Relaxed structures from a DFT study of Rh on Co's site at the basal ⟨a⟩ edge dislocation in Co (P63/mmc)

They can include metastable forms and reference structures, such as a clean host or a free molecule. Learned potentials proposed many of the starting structures, and made any amorphous part.

The defect in the dipole's cell (Co743Rh, net moment 1234.2 μB), relaxed in RPBE with the first 500 atoms held:
744
Lattice="39.1538 0 0 0.0682 24.4975 2.1788 0 0 8.7151" pbc="T T T"
Co 9.427 5.296 0.511
Co 12.111 5.293 0.528
Co 4.012 5.225 0.642
Co 6.728 5.303 0.561
Co 14.832 5.261 0.603
Co 19.924 0.987 0.742
Co 38.115 0.956 0.746
Co 1.569 1.085 0.725
Co 17.309 1.12 0.718
Co 4.181 1.202 0.7
Co 14.694 1.227 0.691
Co 6.795 1.272 0.68
Co 9.428 1.291 0.673
Co 12.07 1.279 0.676
Co 25.227 4.828 0.71
Co 27.77 4.785 0.712
Co 30.311 4.782 0.713
Co 32.853 4.818 0.712
Co 22.678 4.904 0.705
Co 35.397 4.888 0.71
Co 20.113 5.01 0.694
Co 37.952 4.985 0.704
Co 1.378 5.101 0.686
Co 17.511 5.135 0.667
Co 27.724 0.73 0.791
Co 30.327 0.726 0.792
Co 25.126 0.775 0.777
Co 32.924 0.762 0.779
Co 35.516 0.841 0.763
Co 22.529 0.862 0.76
Co 5.88 9.446 0.857
Co 10.704 9.447 0.927
Co 8.297 9.457 0.914
Co 13.114 9.45 0.887
Co 8.098 3.301 1.234
Co 10.758 3.294 1.22
Co 2.815 3.167 1.345
Co 16.056 3.208 1.316
Co 5.452 3.277 1.287
Co 13.414 3.287 1.257
Co 29.032 2.748 1.447
Co 23.881 2.838 1.432
Co 26.457 2.773 1.443
Co 31.605 2.765 1.446
Co 34.178 2.823 1.438
Co 21.295 2.939 1.408
Co 36.756 2.914 1.421
Co 0.197 3.033 1.391
Co 18.688 3.068 1.37
Co 31.555 6.834 1.409
Co 34.058 6.886 1.416
Co 36.555 6.968 1.428
Co 39.034 7.077 1.449
Co 36.426 11.074 1.426
Co 36.335 15.195 1.408
Co 19.091 7.109 1.463
Co 2.326 7.209 1.496
Co 16.668 7.256 1.538
Co 38.873 11.199 1.466
Co 2.159 11.333 1.507
Co 38.774 15.333 1.453
Co 2.073 15.455 1.482
Co 4.541 15.55 1.504
Co 7.018 15.61 1.521
Co 9.498 15.634 1.53
Co 11.977 15.621 1.527
Co 14.454 15.571 1.511
Co 4.726 7.351 1.606
Co 4.603 11.448 1.552
Co 7.053 11.51 1.598
Co 9.497 11.519 1.625
Co 11.937 11.513 1.614
Co 14.385 11.471 1.573
Co 7.105 7.394 1.748
Co 14.284 7.38 1.679
Co 9.499 7.357 1.81
Co 11.901 7.366 1.789
Co 8.084 5.301 2.708
Co 10.768 5.293 2.689
Co 13.466 5.29 2.739
Co 2.685 5.163 2.847
Co 16.184 5.202 2.819
Co 5.364 5.279 2.782
Co 34.017 8.931 2.846
Co 36.408 13.135 2.837
Co 36.248 17.255 2.838
Co 23.828 0.813 2.948
Co 21.228 0.921 2.93
Co 36.815 0.895 2.934
Co 0.264 1.021 2.915
Co 2.875 1.147 2.892
Co 18.617 1.054 2.909
Co 5.487 1.244 2.867
Co 16.001 1.18 2.883
Co 8.109 1.286 2.854
Co 10.75 1.288 2.852
Co 13.384 1.26 2.861
Co 26.499 4.802 2.89
Co 29.041 4.779 2.891
Co 31.582 4.795 2.891
Co 34.124 4.849 2.89
Co 23.953 4.862 2.887
Co 36.673 4.933 2.886
Co 0.084 5.042 2.875
Co 21.398 4.954 2.88
Co 18.818 5.07 2.862
Co 36.488 9.019 2.867
Co 38.945 9.135 2.894
Co 2.234 9.27 2.934
Co 38.848 13.268 2.879
Co 2.138 13.397 2.919
Co 38.682 17.392 2.898
Co 2 17.507 2.923
Co 4.494 17.596 2.936
Co 14.507 17.618 2.94
Co 6.996 17.656 2.944
Co 9.501 17.681 2.947
Co 12.005 17.668 2.946
Co 1.774 21.559 2.94
Co 17.234 21.588 2.938
Co 4.356 21.657 2.92
Co 6.929 21.723 2.91
Co 12.077 21.736 2.91
Co 14.652 21.68 2.919
Co 9.502 21.751 2.907
Co 26.424 0.747 2.964
Co 29.026 0.724 2.973
Co 31.626 0.739 2.966
Co 34.22 0.796 2.95
Co 16.754 9.315 2.956
Co 4.665 9.403 2.997
Co 14.325 9.43 3.032
Co 4.591 13.5 2.958
Co 14.402 13.522 2.971
Co 7.047 13.562 2.987
Co 9.499 13.581 2.998
Co 11.949 13.57 2.994
Co 35.703 21.3 3.024
Co 38.328 21.434 2.974
Co 9.501 9.449 3.107
Co 7.091 9.462 3.068
Co 11.908 9.45 3.091
Co 6.774 3.299 3.437
Co 9.428 3.297 3.399
Co 12.088 3.293 3.412
Co 1.503 3.099 3.549
Co 17.375 3.14 3.523
Co 4.133 3.23 3.496
Co 14.736 3.26 3.465
Co 25.169 2.801 3.617
Co 27.744 2.755 3.625
Co 30.319 2.752 3.626
Co 32.892 2.789 3.622
Co 22.59 2.884 3.6
Co 35.466 2.864 3.609
Co 19.995 3.001 3.57
Co 38.051 2.971 3.586
Co 32.807 6.855 3.591
Co 35.308 6.923 3.6
Co 37.798 7.02 3.615
Co 1.109 7.141 3.646
Co 35.2 11.022 3.585
Co 37.65 11.134 3.625
Co 37.553 15.265 3.612
Co 0.845 15.397 3.647
Co 3.142 19.59 3.646
Co 15.861 19.616 3.647
Co 5.689 19.667 3.643
Co 8.231 19.712 3.642
Co 10.772 19.718 3.642
Co 13.314 19.685 3.644
Co 36.955 23.383 3.635
Co 0.411 23.512 3.613
Co 18.601 23.545 3.607
Co 3.012 23.633 3.595
Co 5.606 23.722 3.579
Co 13.402 23.739 3.573
Co 15.998 23.662 3.589
Co 8.2 23.768 3.565
Co 10.802 23.773 3.561
Co 17.873 7.18 3.671
Co 3.531 7.281 3.721
Co 0.939 11.266 3.665
Co 3.38 11.396 3.708
Co 15.61 11.429 3.727
Co 3.305 15.506 3.672
Co 5.779 15.585 3.692
Co 8.258 15.627 3.706
Co 10.738 15.632 3.709
Co 13.216 15.601 3.699
Co 37.147 19.369 3.677
Co 0.583 19.487 3.654
Co 31.726 23.219 3.678
Co 34.343 23.275 3.661
Co 15.473 7.331 3.782
Co 5.828 11.487 3.755
Co 8.277 11.519 3.794
Co 10.717 11.517 3.803
Co 13.16 11.499 3.775
Co 5.916 7.396 3.861
Co 13.095 7.382 3.925
Co 8.299 7.373 3.97
Co 10.701 7.354 3.988
Co 6.728 5.302 4.919
Co 9.427 5.296 4.868
Co 12.111 5.294 4.886
Co 14.694 1.227 5.049
Co 6.795 1.272 5.037
Co 9.428 1.291 5.031
Co 12.07 1.279 5.034
Co 1.378 5.101 5.043
Co 17.511 5.135 5.024
Co 4.011 5.226 4.999
Co 14.831 5.261 4.96
Co 35.254 8.971 5.035
Co 37.628 13.2 5.037
Co 27.724 0.73 5.149
Co 25.126 0.775 5.135
Co 32.924 0.762 5.137
Co 35.516 0.841 5.121
Co 22.529 0.862 5.118
Co 19.924 0.987 5.099
Co 38.115 0.956 5.104
Co 1.569 1.085 5.083
Co 17.309 1.12 5.075
Co 4.181 1.202 5.058
Co 25.227 4.828 5.067
Co 27.77 4.785 5.07
Co 30.311 4.782 5.07
Co 32.853 4.818 5.07
Co 22.678 4.904 5.063
Co 35.397 4.888 5.068
Co 20.113 5.01 5.052
Co 37.952 4.985 5.061
Co 37.719 9.074 5.058
Co 1.014 9.201 5.09
Co 3.45 9.34 5.14
Co 0.915 13.334 5.078
Co 3.363 13.453 5.117
Co 37.459 17.326 5.054
Co 0.76 17.452 5.092
Co 3.245 17.555 5.109
Co 5.744 17.63 5.119
Co 13.257 17.647 5.123
Co 8.248 17.673 5.125
Co 10.753 17.679 5.126
Co 0.477 21.499 5.134
Co 3.067 21.612 5.108
Co 15.941 21.639 5.106
Co 5.642 21.695 5.093
Co 8.215 21.742 5.087
Co 10.789 21.749 5.087
Co 13.364 21.713 5.092
Co 30.327 0.726 5.15
Co 5.88 9.446 5.214
Co 15.539 9.382 5.171
Co 13.114 9.45 5.245
Co 5.819 13.536 5.153
Co 8.274 13.576 5.174
Co 10.724 13.579 5.176
Co 13.175 13.552 5.164
Co 34.384 21.243 5.232
Co 37.018 21.367 5.176
Co 10.704 9.447 5.285
Co 8.297 9.457 5.272
Co 5.452 3.278 5.645
Co 8.099 3.301 5.591
Co 10.759 3.294 5.577
Co 13.414 3.287 5.615
Co 0.197 3.033 5.748
Co 18.688 3.068 5.727
Co 2.815 3.167 5.703
Co 16.056 3.208 5.674
Co 6.902 23.75 5.75
Co 9.5 23.775 5.739
Co 12.103 23.761 5.744
Co 29.031 2.748 5.805
Co 23.881 2.838 5.789
Co 26.457 2.773 5.801
Co 31.605 2.765 5.803
Co 34.178 2.823 5.795
Co 21.295 2.939 5.766
Co 36.756 2.914 5.778
Co 31.555 6.834 5.767
Co 34.058 6.886 5.774
Co 36.555 6.968 5.786
Co 19.091 7.109 5.82
Co 39.034 7.077 5.806
Co 36.426 11.074 5.784
Co 38.873 11.199 5.823
Co 36.335 15.195 5.766
Co 38.774 15.333 5.81
Co 2.073 15.455 5.839
Co 38.447 19.429 5.842
Co 1.865 19.542 5.828
Co 4.416 19.633 5.823
Co 6.96 19.694 5.821
Co 9.501 19.72 5.82
Co 12.043 19.706 5.822
Co 14.587 19.655 5.824
Co 33.036 23.24 5.85
Co 35.649 23.324 5.827
Co 38.261 23.447 5.803
Co 19.906 23.478 5.797
Co 1.712 23.575 5.783
Co 17.298 23.608 5.777
Co 4.309 23.683 5.766
Co 14.7 23.706 5.76
Co 2.326 7.209 5.854
Co 16.668 7.256 5.895
Co 2.159 11.333 5.865
Co 4.603 11.448 5.91
Co 14.385 11.471 5.93
Co 4.541 15.55 5.861
Co 7.018 15.61 5.879
Co 9.498 15.634 5.888
Co 11.977 15.621 5.884
Co 14.454 15.571 5.869
Co 35.831 19.305 5.878
Co 4.726 7.352 5.964
Co 14.284 7.38 6.036
Co 7.053 11.51 5.956
Co 9.497 11.519 5.982
Co 11.937 11.513 5.972
Co 7.105 7.393 6.106
Co 11.901 7.366 6.147
Co 9.498 7.357 6.167
Co 10.768 5.293 7.047
Co 5.364 5.28 7.14
Co 8.084 5.301 7.065
Co 13.467 5.29 7.097
Co 2.875 1.147 7.249
Co 5.487 1.244 7.225
Co 16.001 1.18 7.24
Co 8.109 1.286 7.211
Co 10.75 1.288 7.21
Co 13.385 1.26 7.218
Co 26.499 4.802 7.247
Co 29.041 4.779 7.249
Co 31.582 4.795 7.249
Co 34.124 4.849 7.248
Co 23.953 4.862 7.244
Co 36.673 4.933 7.244
Co 0.084 5.042 7.233
Co 21.398 4.954 7.237
Co 18.818 5.07 7.22
Co 2.685 5.163 7.205
Co 16.184 5.202 7.176
Co 34.017 8.931 7.204
Co 36.488 9.019 7.225
Co 36.408 13.135 7.194
Co 38.848 13.268 7.237
Co 36.248 17.255 7.195
Co 26.424 0.747 7.322
Co 29.026 0.724 7.33
Co 31.626 0.739 7.323
Co 23.828 0.813 7.305
Co 34.22 0.796 7.308
Co 21.228 0.921 7.288
Co 36.815 0.895 7.292
Co 0.264 1.021 7.273
Co 18.617 1.054 7.266
Co 38.945 9.135 7.252
Co 2.234 9.27 7.291
Co 16.754 9.314 7.314
Co 2.138 13.397 7.276
Co 4.591 13.5 7.315
Co 14.402 13.522 7.328
Co 7.047 13.562 7.345
Co 38.682 17.392 7.256
Co 2 17.507 7.28
Co 4.494 17.596 7.293
Co 14.507 17.618 7.297
Co 6.996 17.656 7.302
Co 9.501 17.681 7.305
Co 12.005 17.668 7.304
Co 38.328 21.434 7.332
Co 1.774 21.558 7.298
Co 17.234 21.588 7.296
Co 4.356 21.658 7.278
Co 6.929 21.723 7.268
Co 12.077 21.736 7.267
Co 14.652 21.68 7.276
Co 9.502 21.751 7.265
Co 4.665 9.403 7.354
Co 14.325 9.43 7.389
Co 7.091 9.461 7.426
Co 11.908 9.45 7.449
Co 9.499 13.581 7.356
Co 11.949 13.57 7.351
Co 35.703 21.3 7.382
Co 9.501 9.449 7.464
Co 6.773 3.299 7.794
Co 9.428 3.296 7.756
Co 12.088 3.293 7.769
Co 14.736 3.26 7.823
Co 19.995 3.001 7.927
Co 38.051 2.971 7.944
Co 1.503 3.099 7.906
Co 17.375 3.14 7.881
Co 4.133 3.23 7.853
Co 32.807 6.855 7.948
Co 35.2 11.022 7.943
Co 5.605 23.722 7.937
Co 13.402 23.739 7.93
Co 15.998 23.662 7.947
Co 8.2 23.768 7.922
Co 10.802 23.773 7.919
Co 25.169 2.801 7.975
Co 27.744 2.755 7.982
Co 30.319 2.752 7.983
Co 32.892 2.789 7.979
Co 22.59 2.884 7.958
Co 35.466 2.864 7.967
Co 35.308 6.923 7.958
Co 37.798 7.02 7.973
Co 1.109 7.141 8.003
Co 17.873 7.18 8.028
Co 37.65 11.134 7.982
Co 0.939 11.266 8.022
Co 37.553 15.265 7.969
Co 0.845 15.397 8.005
Co 3.305 15.506 8.03
Co 5.779 15.585 8.049
Co 37.147 19.368 8.035
Co 0.583 19.487 8.012
Co 3.142 19.59 8.003
Co 15.861 19.616 8.005
Co 5.689 19.667 8
Co 8.231 19.712 7.999
Co 10.772 19.718 8
Co 13.314 19.685 8.001
Co 31.726 23.219 8.035
Co 34.343 23.275 8.018
Co 36.955 23.383 7.993
Co 0.411 23.512 7.971
Co 18.601 23.545 7.965
Co 3.012 23.633 7.953
Co 3.531 7.281 8.078
Co 15.473 7.33 8.139
Co 3.38 11.396 8.066
Co 15.61 11.429 8.085
Co 5.828 11.487 8.112
Co 13.16 11.5 8.132
Co 8.258 15.627 8.063
Co 10.738 15.632 8.067
Co 13.216 15.601 8.056
Co 5.916 7.397 8.218
Co 8.276 11.519 8.152
Co 10.717 11.517 8.16
Co 8.298 7.372 8.327
Co 10.701 7.354 8.346
Co 13.095 7.382 8.282
Co 35.254 8.971 9.392
Co 37.719 9.074 9.416
Co 1.014 9.201 9.448
Co 37.628 13.2 9.395
Co 0.915 13.334 9.435
Co 37.459 17.326 9.411
Co 0.76 17.452 9.449
Co 5.642 21.695 9.45
Co 8.215 21.742 9.444
Co 10.789 21.749 9.444
Co 13.364 21.713 9.449
Co 3.45 9.34 9.498
Co 15.539 9.382 9.529
Co 3.363 13.453 9.475
Co 5.819 13.536 9.511
Co 8.274 13.576 9.531
Co 10.724 13.579 9.534
Co 13.175 13.551 9.521
Co 3.245 17.555 9.466
Co 5.744 17.63 9.477
Co 13.257 17.647 9.48
Co 8.248 17.673 9.482
Co 10.753 17.679 9.484
Co 37.018 21.367 9.533
Co 0.477 21.499 9.492
Co 3.066 21.612 9.465
Co 15.941 21.639 9.463
Co 34.384 21.243 9.589
Co 1.712 23.575 10.14
Co 17.298 23.608 10.134
Co 4.309 23.683 10.124
Co 6.902 23.75 10.108
Co 14.7 23.706 10.117
Co 9.5 23.776 10.097
Co 12.103 23.761 10.102
Co 35.831 19.305 10.236
Co 38.447 19.429 10.2
Co 1.865 19.542 10.185
Co 4.416 19.632 10.18
Co 6.96 19.694 10.178
Co 9.501 19.72 10.178
Co 12.043 19.706 10.179
Co 14.587 19.655 10.181
Co 33.036 23.24 10.207
Co 35.649 23.324 10.184
Co 38.261 23.447 10.16
Co 19.906 23.478 10.154
Co 26.546 6.838 1.409
Co 29.051 6.816 1.407
Co 24.045 6.897 1.417
Co 21.555 6.988 1.431
Co 26.616 10.929 1.361
Co 29.067 10.913 1.357
Co 31.518 10.927 1.363
Co 24.162 10.989 1.389
Co 33.973 10.979 1.388
Co 21.71 11.093 1.434
Co 21.799 15.218 1.407
Co 19.268 11.23 1.478
Co 16.83 11.37 1.524
Co 19.367 15.363 1.456
Co 16.918 15.484 1.488
Co 29.086 17.148 2.54
Co 31.483 17.117 2.579
Co 26.689 17.167 2.576
Co 26.647 12.958 2.741
Co 29.083 12.973 2.728
Co 31.52 12.98 2.746
Co 33.86 17.12 2.708
Co 24.275 17.176 2.7
Co 24.103 8.942 2.848
Co 26.582 8.883 2.831
Co 29.061 8.861 2.823
Co 31.54 8.878 2.83
Co 24.162 13.016 2.787
Co 33.966 13.029 2.789
Co 21.726 13.152 2.84
Co 21.892 17.281 2.839
Co 21.637 9.037 2.871
Co 19.188 9.167 2.904
Co 19.291 13.297 2.885
Co 16.851 13.428 2.93
Co 19.464 17.422 2.899
Co 16.996 17.535 2.926
Co 22.459 21.326 3.026
Co 19.834 21.465 2.974
Co 25.1 21.231 3.085
Co 27.758 21.213 3.13
Co 30.414 21.2 3.129
Co 33.064 21.208 3.083
Co 27.931 15.045 3.423
Co 30.304 15.046 3.432
Co 27.845 10.917 3.54
Co 30.294 10.916 3.537
Co 32.704 15.042 3.48
Rh 25.461 15.069 3.488
Co 27.798 6.823 3.587
Co 30.303 6.82 3.587
Co 22.798 6.939 3.602
Co 25.295 6.865 3.591
Co 20.318 7.044 3.623
Co 32.746 10.948 3.553
Co 22.931 11.036 3.594
Co 25.389 10.952 3.557
Co 20.486 11.159 3.634
Co 22.974 15.149 3.555
Co 35.124 15.126 3.555
Co 20.573 15.293 3.616
Co 21.212 23.411 3.63
Co 18.049 11.302 3.68
Co 18.14 15.428 3.653
Co 15.686 15.532 3.68
Co 34.491 19.245 3.731
Co 23.668 19.273 3.744
Co 21.009 19.398 3.681
Co 18.42 19.518 3.657
Co 26.449 23.231 3.675
Co 29.09 23.211 3.682
Co 23.828 23.298 3.657
Co 26.393 19.231 3.811
Co 29.078 19.204 3.847
Co 31.768 19.196 3.811
Co 27.873 17.127 4.73
Co 30.28 17.136 4.728
Co 32.669 17.101 4.812
Co 25.485 17.188 4.849
Co 27.853 12.986 4.915
Co 30.294 12.977 4.912
Co 32.74 12.997 4.945
Co 25.342 8.908 5.019
Co 27.82 8.867 5.005
Co 30.299 8.867 5.005
Co 32.779 8.9 5.016
Co 22.869 8.984 5.038
Co 25.403 12.983 4.971
Co 22.955 13.098 4.998
Co 35.188 13.075 4.992
Co 20.513 13.226 5.041
Co 23.102 17.195 4.963
Co 35.049 17.182 4.96
Co 20.411 9.1 5.065
Co 17.969 9.24 5.106
Co 18.073 13.367 5.087
Co 15.627 13.48 5.131
Co 20.689 17.354 5.054
Co 18.236 17.482 5.094
Co 15.753 17.58 5.112
Co 18.531 21.53 5.133
Co 23.777 21.273 5.234
Co 21.144 21.395 5.177
Co 26.427 21.216 5.294
Co 29.083 21.203 5.316
Co 31.742 21.198 5.289
Co 29.088 15.05 5.606
Co 31.491 15.038 5.63
Co 26.618 10.931 5.726
Co 29.067 10.918 5.714
Co 31.518 10.928 5.721
Co 33.973 10.979 5.746
Co 26.683 15.046 5.677
Co 24.23 15.096 5.731
Co 33.909 15.071 5.695
Co 26.547 6.839 5.767
Co 29.051 6.816 5.765
Co 24.045 6.897 5.774
Co 21.555 6.987 5.789
Co 24.158 10.989 5.753
Co 21.709 11.098 5.791
Co 19.268 11.231 5.836
Co 21.8 15.218 5.767
Co 19.368 15.363 5.815
Co 16.918 15.484 5.846
Co 19.71 19.459 5.845
Co 17.138 19.57 5.83
Co 25.137 23.257 5.848
Co 22.519 23.35 5.823
Co 16.83 11.37 5.882
Co 22.326 19.329 5.88
Co 27.769 23.217 5.859
Co 30.41 23.209 5.859
Co 27.734 19.201 6.015
Co 30.42 19.2 6.014
Co 33.13 19.204 5.951
Co 25.017 19.253 5.97
Co 29.079 17.145 6.898
Co 31.479 17.117 6.936
Co 26.68 17.124 6.957
Co 26.632 12.988 7.115
Co 29.074 12.979 7.087
Co 31.516 12.981 7.103
Co 33.965 13.029 7.147
Co 33.859 17.12 7.065
Co 24.295 17.151 7.08
Co 24.104 8.941 7.208
Co 26.58 8.883 7.191
Co 29.06 8.863 7.181
Co 31.539 8.879 7.188
Co 21.638 9.039 7.229
Co 24.177 13.043 7.158
Co 21.732 13.157 7.197
Co 19.294 13.299 7.243
Co 21.9 17.28 7.192
Co 19.188 9.167 7.262
Co 16.851 13.428 7.288
Co 19.468 17.421 7.257
Co 16.997 17.535 7.283
Co 19.834 21.464 7.331
Co 33.065 21.208 7.44
Co 22.46 21.326 7.382
Co 25.102 21.234 7.451
Co 27.754 21.206 7.487
Co 30.416 21.201 7.485
Co 30.287 15.046 7.787
Co 32.697 15.042 7.837
Co 25.457 15.056 7.845
Co 27.886 15.05 7.797
Co 27.798 6.822 7.944
Co 30.303 6.82 7.944
Co 25.295 6.863 7.948
Co 27.843 10.92 7.896
Co 30.292 10.918 7.894
Co 32.745 10.948 7.91
Co 22.933 11.038 7.948
Co 25.388 10.958 7.913
Co 23.017 15.15 7.908
Co 35.122 15.126 7.912
Co 22.798 6.938 7.959
Co 20.318 7.045 7.98
Co 20.488 11.161 7.992
Co 18.05 11.303 8.037
Co 20.588 15.293 7.972
Co 18.146 15.427 8.01
Co 15.688 15.532 8.037
Co 21.012 19.396 8.038
Co 18.42 19.518 8.014
Co 26.452 23.231 8.033
Co 29.089 23.21 8.038
Co 23.827 23.297 8.015
Co 21.212 23.411 7.988
Co 34.491 19.244 8.089
Co 23.663 19.273 8.098
Co 26.391 19.209 8.175
Co 29.083 19.207 8.2
Co 31.77 19.196 8.168
Co 27.882 17.147 9.091
Co 30.286 17.137 9.085
Co 25.487 17.113 9.181
Co 32.672 17.101 9.17
Co 25.406 13.012 9.309
Co 27.858 12.979 9.272
Co 30.297 12.976 9.269
Co 32.741 12.997 9.302
Co 35.188 13.075 9.349
Co 23.096 17.206 9.314
Co 35.05 17.182 9.317
Co 25.341 8.906 9.376
Co 27.822 8.867 9.362
Co 30.3 8.866 9.361
Co 32.779 8.9 9.373
Co 22.868 8.985 9.395
Co 20.41 9.1 9.422
Co 22.95 13.092 9.351
Co 20.511 13.226 9.399
Co 18.073 13.366 9.443
Co 20.687 17.354 9.411
Co 17.969 9.24 9.463
Co 15.627 13.48 9.488
Co 18.235 17.482 9.451
Co 15.753 17.58 9.47
Co 21.144 21.393 9.534
Co 18.531 21.53 9.49
Co 26.428 21.214 9.649
Co 31.742 21.198 9.646
Co 23.778 21.267 9.594
Co 29.089 21.209 9.67
Co 31.493 15.038 9.986
Co 24.218 15.093 10.02
Co 26.691 15.055 9.965
Co 29.092 15.052 9.959
Co 33.909 15.071 10.052
Co 22.331 19.331 10.244
Co 19.711 19.46 10.202
Co 17.138 19.57 10.187
Co 27.769 23.217 10.216
Co 30.411 23.211 10.218
Co 22.52 23.349 10.18
Co 25.137 23.257 10.203
Co 25.035 19.231 10.309
Co 33.129 19.204 10.31
Co 27.75 19.221 10.368
Co 30.423 19.203 10.372
